[r2SCAN meta-GGA] amorphous InGaZnO₄ quenched at 3 K/ps, In atom (with a share of the trapped electrons; neighbours O at 2.17, 2.18, 2.32, 2.37 and 2.44 Å; nearest metal Zn at 2.65 Å; 1.87 Å from the defect) at an O vacancy (charge 0; the missing O was bonded to 2 In, 1 Ga and 1 Zn; nearest metals Zn at 1.5 Å, In at 1.9 Å, Ga at 2.1 Å, In at 3.0 Å and Ga at 3.6 Å) (remark: such values missed their lab check, which had only other elements; a learned potential made the glass; includes a lasting rearrangement of the glass): ¹¹⁵In NMR quadrupolar coupling parameter C_Q = -235 MHz, EFG asymmetry parameter η = 0.66